First-principles data

Within HSE06 on r²SCAN geometries, the recoil ejection of SiCl from the surface of Cl-modified Si(100) (3.4 Cl atoms/nm² added to the clean p(2×2) buckled-dimer surface) (surface-normal impulse toward the vacuum on all of SiCl, linked to the slab by 3 Si–Si bonds, its Si located 1.94 Å below the uppermost atom, 1.18 nm² cell at 0 K) (remark: the same calculation in r2SCAN missed its lab check on differences between elements' cohesive energies) is found to have a frozen-atom removal energy (to take neutral SiCl far away with every atom frozen) of 6.13 eV.